When neutral antisite nickel on the rhenium sublattice in NiRe2O8 (P-3m1) (33 atoms per supercell, pure elements as reference) is calculated with hybrid DFT (HSE06) (remark: doubtful: it includes the strain energy of another functional's geometry), the formation energy is 10.84 eV.

We ran rev-vdW-DF2 on a neutral Li interstitial in InAl2BN4 (P-42m) (64-atom cell, from the pure elements) (remark: doubtful: it includes the strain energy of another functional's geometry) and found that its formation energy is 1.49 eV.